* TiCoGe in P6̄2m: GGA-PBEsol density of states within about 0.4 eV of the Fermi level 0.784 states/eV per atom, spin polarisation near the Fermi level 2.57 %, largest spin moment on one atom 0.130 μB
* NiAl, (110) film, film thickness ~10 Å: GGA-PBE density of states within about 0.2 eV of the Fermi level 0.498 states/eV per atom
* ZrGeO₄ in I4₁/a, (0 0 1) facet, 5.3 Å slab: PBE0@PBE electron affinity 2.72 eV
* cubic BaCl₂, (1 1 0) facet, 7.7 Å slab: HSEsol theoretical smallest direct gap 5.715 eV
* ZnCdO₂ in P4/mmm, (1 1 0) facet, 9.2 Å slab: PBEsol+D4 density of states within about 0.2 eV of the Fermi level 0.042 states/eV per atom
* Na₃Cl₂I in P3̄m1, Se substituting for I (Se_{I}), 1/4 substitution: PBE+D3 (remark: doubtful: the moment doesn't fit the electron count, so bands are partly filled on this k-mesh) net spin moment of the cell 0.780 μB, largest spin moment on one atom 0.641 μB
* In₃AlGa₂N₆ in P31m: GFN1-xTB (tight binding) bulk modulus 85 GPa
* MnP-type PtSi, (1 0 0) facet, 11.2 Å slab: GGA-PBEsol surface energy 1.76 J/m²
* InGaAsP in P3m1: GGA-PBE lattice constant a 4.131 Å, lattice constant c 6.802 Å, density 4.797 g/cm³, mean distance to the nearest neighbour 2.467 Å, shortest distance between two atoms 2.395 Å
* α-CdSO₄: r2SCAN+rVV10 theoretical smallest direct gap 4.391 eV
* La₂AgCuSi₂ in P6̄m2, (112̄0) facet, 8.5 Å slab: GGA-PBEsol mean distance to the nearest neighbour 2.595 Å, distance between the film's outermost nuclei 6.503 Å, shortest distance between two atoms 2.322 Å
* HfSe₂, sheet, in-plane strain ε_xx = ε_yy = +1%: GGA-PBEsol ionization energy 5.56 eV
* TaV in Cmmm: GGA-PBE lattice constant a 3.213 Å, lattice constant b 4.594 Å, lattice constant c 4.356 Å, density 11.98 g/cm³, mean distance to the nearest neighbour 2.706 Å, shortest distance between two atoms 2.706 Å
* Li₂NbBiO₆ in R3, Ti substituting for Bi (Ti_{Bi}), 1/4 substitution: PBE+U largest spin moment on one atom 0.106 μB
* In₂GaAlO₆ in P6̄m2, neutral antisite Ga on the In sublattice (Ga_{In}), 30 atoms per supercell, pure elements as reference: GGA-PBEsol formation energy -0.43 eV
* rutile MoO₂, (1 0 0) facet, 11.7 Å slab: GGA-PBE work function 4.69 eV; vs measured: MoO2 (P21/c): work function = 5.9 eV (photoemission spectroscopy)
* InGaSSe in P-6m2, neutral S vacancy, 32-atom cell, from the pure elements: PBE+D3(BJ) (remark: doubtful) formation energy 2.33 eV
* Ru3Rh in Pmmn: GGA-PBE density of states within about 0.2 eV of the Fermi level 1.013 states/eV per atom
* Mo₄Se₇Te in P3m1, neutral antisite Te on the Mo sublattice (Te_{Mo}) (site 4 of 4), simulation box of 48 atoms: PBE+D3(BJ) (remark: doubtful) net spin moment of the cell 0.113 μB, largest spin moment on one atom 0.024 μB
* MoSeTe in R3m, sheet, 1 layer: rVV10 (remark: doubtful) ionization energy 5.60 eV
* Heusler LiAg₂Sn, (1 1 0) facet, 6.9 Å slab: PET-OMat-S (machine-learned potential) surface energy 0.60 J/m²
* MgZn₃O₄ in P4̄3m: PET-OMat-S (machine-learned potential) volume 12.3 Å³ per atom
* Ag₂Nb₂N₃F₃ in C2: GGA-PBEsol bulk modulus 108 GPa
* TiIrO4 in P21/c, (010) surface, 4.8 Å film: GGA-PBE theoretical band gap 0.00 eV